First-principles data

Calculations on an O atom (neighbours Ga at 1.87 Å (which has 4 O), In at 2.19 Å (5 O), In at 2.26 Å (3 O), In at 2.29 Å (6 O); 2.47 Å from the defect) at an O vacancy with one H 2.7 Å away (charge -1; as H on metal; the missing O was bonded to 2 In and 1 Ga; the metals nearest to the vacant site are In at 1.5 Å, Ga at 1.7 Å, In at 2.9 Å, Zn at 3.2 Å and In at 3.3 Å) in amorphous InGaZnO_x (In/Ga/Zn molar ratio 3/1/1) with r²SCAN ΔSCF (remark: not checked against measurements; a learned potential made the glass; metals trap two of the electrons, and in HSE06 such forms are almost never as stable as charge +1; includes a lasting rearrangement of the glass; without the cell's charged background, about 0.2 eV higher per unit of positive charge) yield a core-level O 1s binding-energy shift (relative to its element's mean in the defect-free film) of 0.58 eV.
Calculations on an O atom (neighbours Zn at 1.91 Å (which has 4 O), Ga at 1.95 Å (5 O), Zn at 2.01 Å (4 O), Zn at 2.02 Å (5 O)) in amorphous ternary oxide containing gallium and zinc in a mole ratio of 1 to 2 (undefected host, quenched structure no. 4) with LAK ΔSCF on r²SCAN geometries (remark: not checked against measurements; a learned potential made the glass) yield a core-level O 1s binding-energy shift (relative to its element's mean in the defect-free film) of -0.54 eV.
Calculations on an O atom (neighbours Zn at 1.92 Å (which has 4 O), Zn at 1.94 Å (4 O), Zn at 1.98 Å (4 O); 2.41 Å from the defect) at interstitial H (charge -1; as H on metal; nearest metals Zn at 1.7 Å, Zn at 1.7 Å, Zn at 2.2 Å, Zn at 2.8 Å and Zn at 3.4 Å) in amorphous ternary oxide containing gallium and zinc in a mole ratio of 1 to 5 with LAK ΔSCF on r²SCAN geometries (remark: not checked against measurements; a learned potential made the glass; usually not the lowest form at this charge; without the cell's charged background, about 0.2 eV higher per unit of positive charge) yield a core-level O 1s binding-energy shift (relative to its element's mean in the defect-free film) of -1.03 eV.
With r²SCAN ΔSCF on HSE06 geometries, we obtain for an O atom (bonded to 1 H at 0.97 Å, 1 Zn at 1.96 Å and 1 Hf at 2.18 Å; bonded to the added H; 0.7 Å into the amorphous InGaZn4O7 from the interface) at an O vacancy with added 2 H (charge +4; 2.0 Å into the amorphous InGaZn4O7 from the interface) in a stack of non-crystalline HfO₂ layer over a non-crystalline InGaZn₄O₇ underlayer (remark: atoms' shifts narrowly missed their lab check; one small model of the interface; includes a wider rearrangement of the stack; the passivant doesn't stay bonded at the defect) a core-level O 1s binding-energy shift (relative to the mean line inside the amorphous InGaZn4O7 without the defect) of 1.62 eV.